Formula & System & Theory & Remark & Result \\
\hline
surface reaction Al(CH$_{3}$)F_ads → Al(CH$_{3}$)_ads + F_ads on single-crystal Rh(111) & - & optB88-vdW//rev-vdW-DF2 & this method puts whole depositions too far uphill & reaction energy (each species adsorbed separately) 1.34 eV \\
hydroxylated monoclinic HfO$_{2}$($\bar{1}$11) surface with 2.3 terminal and 2.3 bridging OH groups per nm² & reaction Hf(NMe2)4 → Hf(NMe2)3* + NMe2* (with further changes of bonds; Hf(NMe2)4 = tetrakis(dimethylamido)hafnium), cell footprint 1.31 nm² & ωB97M-V//r2SCAN+rVV10 & not checked against measurements; other bonds change too & reaction energy (from the separated reactants to the adsorbed products, with the surface annealed) -4.78 eV \\
borophosphosilicate glass with three B and two P to 14 Si (modelled as Si28B6P4O75) & reaction B-O + NH3 → B-NH2 + H-O of one molecule with one B-O bond, at one 1.37 Å bond picked as typical, with the attacked B bonded to 3 O, and the leaving O to 1 B and 1 Si at an angle of 138° to the bond & r2SCAN on r2SCAN+rVV10 geometries & the same calculation in r2SCAN+rVV10 missed its lab check on reaction energies; the glass is a bond-switching model & reaction energy (from the free gas and the empty glass, negative if favourable) 0.47 eV \\
decomposition of adsorbed CHC(C)O to adsorbed CCO and adsorbed CH on the Ir(211) surface & - & rev-vdW-DF2 & not checked against measurements & reaction energy (each species adsorbed separately) -0.02 eV \\
elementary step cyclo[C(CHCH$_{3}$)CHCHCHCHCH]* → cyclo[C(CHCH$_{2}$)CHCHCHCHCH]* + H* on the Mo(321) surface & - & r2SCAN+rVV10//rev-vdW-DF2 & not checked against measurements & reaction energy (each species adsorbed separately) -0.61 eV \\
Ru(acac)2* → Ru(acac)* + acac* on Ru(10$\bar{1}$1) & acac: acetylacetonate & RPBE//rev-vdW-DF2 & this method puts whole depositions too far uphill; close to its periodic image, so may depend on the cell's size & reaction energy (each species adsorbed separately) -0.77 eV \\
the reaction CH3C(CH3)O* → CH3CCH3* + O* on W(110) & - & RPBE//rev-vdW-DF2 & not checked against measurements & reaction energy (each species adsorbed separately) -1.09 eV \\
Cu$_{2}$O(100) surface bearing 5.6 bridging OH groups per nm², representing the native oxide of copper & reaction HfI4 → HfI3* + I* (with one of the surface's OH pulled off it and onto the Hf in the product's settled form), cell footprint 1.43 nm² & HSE06-D3(BJ)//r2SCAN+rVV10 & not checked against measurements & reaction energy (from the separated reactants to the adsorbed products, with the surface annealed) -3.33 eV \\
a-Si$_{3}$N$_{4}$ surface bearing 4.3 NH$_{2}$ groups and 4.3 NH groups per nm² & reaction [CH2O3S]H* + RuO4 → [CH2O3S]ORuO2(OH)* at a full inhibitor layer of methanesulfonic acid (bound by MeSO3H + NH2* → CH3SO3* + NH3; 3.4 per nm²), cell footprint 1.16 nm² & rev-vdW-DF2//r2SCAN+rVV10 & not checked against measurements; its edge-sharing tetrahedra may be unusually reactive; one patch of a glass that a learned potential made; the slab has a lower form & reaction energy (from the separated reactants to the adsorbed products) -0.64 eV \\
low-k organosilicate glass (SiCOH) with a 2:3 CH3:Si ratio (Si$_{27}$C$_{18}$O$_{45}$H$_{54}$ supercell) & reaction Si-O + H2O → Si-OH + H-O of one molecule with one Si-O bond, avg. over 3 typical bond sites & rev-vdW-DF2 on r2SCAN+rVV10 geometries & the same calculation in r2SCAN+rVV10 missed its lab check on reaction energies; the glass is a bond-switching model & reaction energy (from the free gas and the empty glass, negative if favourable) 0.05 eV \\
AlH(CH$_{3}$)Br* → Al(CH$_{3}$)Br* + H* step on the Al-terminated γ-TiAl(110) slab & - & r2SCAN+rVV10//rev-vdW-DF2 & this method puts whole depositions too far uphill; the slab's lower magnetic state isn't used & reaction energy (each species adsorbed separately) -0.53 eV \\
Ta(CH$_{3}$)(NH)Cl$_{2}$(a) + H(a) → Ta(NH)Cl$_{2}$(a) + CH$_{4}$(a) on an ε-TaN(10$\bar{1}$1) slab terminated by N atoms & - & optB88-vdW//rev-vdW-DF2 & this method puts whole depositions too far uphill & reaction energy (each species adsorbed separately) 0.29 eV \\
bare Co(0001) surface & reaction HfCp(OMe)3 → Hf(C5H5)(OMe)2* + OMe* (HfCp(OMe)3 = (cyclopentadienyl)trimethoxohafnium), cell footprint 0.84 nm² & optB88-vdW//r2SCAN+rVV10 & not checked against measurements & reaction energy (from the separated reactants to the adsorbed products, with the surface annealed) -1.68 eV \\
Al$_{2}$SiO$_{5}$ in the amorphous state & reaction Si-O + NH3 → Si-NH2 + H-O of one molecule with one Si-O bond, search over bonds of this kind, lowest result & rev-vdW-DF2 on r2SCAN+rVV10 geometries & the same calculation in r2SCAN+rVV10 missed its lab check on reaction energies; a learned potential made the glass; the search is unsure in glasses with a metal & reaction energy (from the free gas and the empty glass, negative if favourable) -0.60 eV \\
clean Si(001)-2×1 with −1.5% in-plane biaxial strain & reaction In (second layer) + Si (top layer) → In (top layer) + Si (second layer) (direct exchange between the top two layers; the two bonded atoms swap places directly, with no adatom or vacancy to help), cell cross-section 2.29 nm² parallel to the surface & rev-vdW-DF2//r2SCAN+rVV10 & not checked against measurements; its electronic state is in doubt; the surface rearranged as it relaxed & reaction energy -0.78 eV \\
dissociation of adsorbed SiClI$_{2}$ into adsorbed SiClI and an adsorbed I atom on Ni-terminated δ-Ni$_{2}$Si(100) (axes b < a < c) & - & RPBE//rev-vdW-DF2 & not checked against measurements; a bond is so stretched that an adsorbate may be little more than its pieces; an adsorbate has partly split & reaction energy (each species adsorbed separately) -0.64 eV \\
otherwise H-covered Si(001)-2×1 & reaction PH2* + H* → PH* + H2(g) (elimination from an adsorbed fragment; the group's H leaves with the other site's H, and its P atom bonds to that site) at neighbouring atoms of two dimers in one row (Ge-PH2 and Ge-H), 2.36 nm² cell & HSE06-D3(BJ)//r2SCAN+rVV10 & not checked against measurements & reaction energy (to the separated products) 1.47 eV; reaction energy (to the adsorbed products, before desorption) 1.39 eV; desorption energy of the gaseous product 0.08 eV \\
the reaction CHCHC* → CHCC* + H* on Si-terminated C49-TiSi2(021) (axes a < c < b) & - & RPBE//rev-vdW-DF2 & not checked against measurements & reaction energy (each species adsorbed separately) 0.52 eV \\
CHNH$_{2}$_ads → CHNH_ads + H_ads on silicon-terminated NiSi$_{2}$(111) & - & RPBE//rev-vdW-DF2 & not checked against measurements & reaction energy (each species adsorbed separately) 0.08 eV \\
Cl-terminated α-cristobalite SiO$_{2}$(101) (4.9 Cl/nm²) & reaction SiMe3(NMe2) → SiMe3* + NMe2* (opening one of the surface's Si-O bonds; SiMe3(NMe2) = (dimethylamino)trimethylsilane), cell footprint 1.63 nm² & optB88-vdW//r2SCAN+rVV10 & not checked against measurements & reaction energy (from the separated reactants to the adsorbed products) 1.94 eV \\
Al(111) with 0.9 Br per nm² on its terrace & etch step *Al + *Br → AlBr(g) (the Al is an adatom, and takes Br from the terrace), 1.10 nm² cell & r2SCAN+rVV10 & not checked against measurements & reaction energy (to the separated products) 1.19 eV; reaction energy (to the adsorbed products, before desorption) -0.26 eV; desorption energy of the gaseous product 1.45 eV; reaction energy (to the adsorbed product in its lowest form found) -0.58 eV; desorption energy of the gaseous product (from its lowest adsorbed form found) 1.77 eV \\
SiClN(CH$_{3}$)$_{2}$_ads → SiN(CH$_{3}$)$_{2}$_ads + Cl_ads on silicon-terminated Mo$_{5}$Si$_{3}$(110) & - & RPBE//rev-vdW-DF2 & not checked against measurements & reaction energy (each species adsorbed separately) -0.55 eV \\
reaction AlH3(N(CH3)3)* → AlH3* + N(CH3)3* on Al-terminated θ-CuAl2(001) & - & optB88-vdW//rev-vdW-DF2 & this method puts whole depositions too far uphill & reaction energy (each species adsorbed separately) 0.20 eV \\
Si(100)-2×1:Cl, with a single Cl on every dimer atom & reaction SiH4 → SiH3* + H* (opening one of the surface's Si-Si bonds), cell footprint 1.18 nm² & r2SCAN+rVV10 & not checked against measurements & reaction energy (from the separated reactants to the adsorbed products) 0.54 eV \\